{"formula": "ordered Hf0.8Zr0.2N", "sg": "Immm", "case": "+1% isotropic strain within the (001) plane", "xc": "PET-OMAD-S (machine-learned potential)", "E_strain [meV atom⁻¹]": 3.696, "average of the two in-plane principal stresses (tension taken as positive) [GPa]": 5.055}
{"formula": "Al2TaNbO8", "sg": "Cm", "case": "under uniaxial strain of +3% in the [100] direction, other dimensions fixed", "xc": "DFT-PBEsol", "E_strain [meV atom⁻¹]": 7.414, "uniaxial stress (+ tensile, − compressive) [GPa]": 6.687}